Within PBE, Pu3Ru2In in P4/mmm is found to have a magnetic moment per atom of 2.39 Bohr magnetons per atom.
Within r²SCAN, BrCl2Rb in R-3m is found to have a magnetic moment per atom of 0.00 Bohr magnetons per atom.
C6Gd in P6/mmm was studied in r²SCAN, where its magnetic moment per atom equals 0.00 Bohr magnetons per atom.
Within r²SCAN, Zr5Ti3Mo2Cu2 in P4/mmm (remark: the magnetic order is undecided) is found to have a magnetic moment per atom of 0.00 Bohr magnetons per atom.
Within HSE06, F6Li2Th in I4/m is found to have a magnetic moment per atom of 0.00 Bohr magnetons per atom.
Within r2SCAN+U, O5V2 in P4/nmm is found to have a magnetic moment per atom of 0.00 Bohr magnetons per atom.
Na3NiO4 in Pmn21 was studied in r2SCAN+U, where its magnetic moment per atom equals 0.62 Bohr magnetons per atom.
C3Lu2N6 in R-3c was studied in r²SCAN, where its magnetic moment per atom equals 0.00 Bohr magnetons per atom.
Within r2SCAN+rVV10, RhTaTe4 in C2/m is found to have a magnetic moment per atom of 0.00 Bohr magnetons per atom.
Within r2SCAN+rVV10, Rb2Tl2In in I4/mmm is found to have a magnetic moment per atom of 0.00 Bohr magnetons per atom.
Within PBE, LaCr3O6 in R3 is found to have a magnetic moment per atom of 0.00 Bohr magnetons per atom.
Co2H6LiMg in P4/mmm was studied in r²SCAN, where its magnetic moment per atom equals 0.00 Bohr magnetons per atom.